Calculated properties

[HSE06] tetragonal K₂GaF₅ [P4/mmm]: formation energy from the elements = -2.91 eV atom⁻¹
[LDA] hexagonal BaAuAs [P-6m2]: formation energy from the elements = -0.95 eV atom⁻¹
[PBEsol] monoclinic Li₂BiSbO₄ [P2/m]: formation energy from the elements = -1.31 eV atom⁻¹
[LDA] monoclinic Ca₄TaSbN₆ [C2] (remark: doubtful: it includes the strain energy of another functional's geometry): formation energy from the elements = -1.19 eV atom⁻¹
[LAK] monoclinic Nb₃Mo₂WB₆ [C2] (remark: doubtful: it includes the strain energy of another functional's geometry): formation energy from the elements = -0.64 eV atom⁻¹
[r2SCAN+SOC] trigonal TaPtS₃Se [P3m1] (remark: doubtful: it includes the strain energy of another functional's geometry): formation energy from the elements = -0.75 eV atom⁻¹
[rev-vdW-DF2] monoclinic Sn₂HfTe₆ [C2/m]: formation energy from the elements = -0.39 eV atom⁻¹
[HSE06] orthorhombic CrNb₂CN₂ [Immm]: formation energy from the elements = -0.77 eV atom⁻¹
[MACE-MPA-0 (machine-learned potential)] Ta4NbWC3 [P3m1]: formation energy from the elements = -0.51 eV atom⁻¹
[PBEsol] monoclinic ordered KLiTe₀.₂₅Se₀.₇₅ [Pm]: formation energy from the elements = -1.14 eV atom⁻¹
[SevenNet-l3i5 (machine-learned potential)] MgAuGa [F-43m]: formation energy from the elements = -0.42 eV atom⁻¹
[HSE06] tetragonal V₆RuMo [P4/mmm] (remark: doubtful: it includes the strain energy of another functional's geometry): formation energy from the elements = -0.25 eV atom⁻¹